DFT results

ruthenium monosilicide (Pm$\bar{3}$m, cubic), W diffusion via vacancies, Ru sublattice, paired with V_Ru, rich limits at the elemental references or the onset of spontaneous vacancy formation, other compounds not considered by RPBE on r²SCAN geometries (remark: the same calculation in r2SCAN missed its lab check; may not be converged with the cell's size; diffusion in real samples may be far faster) => diffusion activation energy at the equilibrium vacancy concentration under Ru-rich conditions 4.58 eV, diffusion activation energy at the equilibrium vacancy concentration under Si-rich conditions 4.11 eV